Computed values

| Crystal | System | Theory | Remark | Result |
|---|---|---|---|---|
| clean Si(001)-(2×1) surface | reaction AsH3(g) → AsH2* + H* (dissociative adsorption) at the two atoms of one dimer (bare Si and bare Si), 2.36 nm² cell | rev-vdW-DF2//r²SCAN+rVV10 | r2SCAN+rVV10 missed its lab check on barriers | transition-state energy relative to the adsorbed state 0.56 eV; TS energy vs. separated reactants -0.30 eV; reverse barrier 1.99 eV |
| Mo(PhEt)2 adsorbed on Mo(110) | PhEt: ethylbenzene | detailed balance with unit sticking on optB88-vdW//rev-vdW-DF2 | the same calculation in rev-vdW-DF2 missed its lab check on binding energies | log10 k_des (s⁻¹) at 200 °C -4.5; log10 k_des (s⁻¹) at 300 °C -0.5; log10 k_des (s⁻¹) at 400 °C 2.2 |
| CH3N(CH2)CHO(ads) → CH3NCHO(ads) + CH2(ads) on Cu(111) | - | RPBE//rev-vdW-DF2 | - | E_TS − E_IS, with the adsorbed reactant as initial state 1.40 eV |
| CC(C)CHCHCC adsorbed on Ru(10-15) | - | RPBE//rev-vdW-DF2 | the same calculation in rev-vdW-DF2 missed its lab check | formation energy relative to CH4(g) and H2(g) 9.56 eV |